With HSE, we obtain for ordered AgAl0.5Ga0.5ClBr3 (P1) a mixing energy relative to AgGaClBr3 and AgAlClBr3 in the P1 structure of -0.037 meV per atom.